Calculated properties

Crystal & Space group & Method & Result \\
\hline
La4PdSe2S & P2/m & r2SCAN+rVV10 & elastic stiffness C11 105 GPa; elastic stiffness C12 51.1 GPa; elastic stiffness C13 55.4 GPa; elastic stiffness C22 116 GPa; elastic stiffness C23 60.0 GPa; elastic stiffness C33 105 GPa \\
C9H10HoNO9 & P-1 & r2SCAN+rVV10 & elastic stiffness C44 19.8 GPa; elastic stiffness C55 11.5 GPa; elastic stiffness C66 19.7 GPa; elastic stiffness C14 -2.8 GPa; elastic stiffness C15 4.1 GPa; elastic stiffness C16 -3.2 GPa \\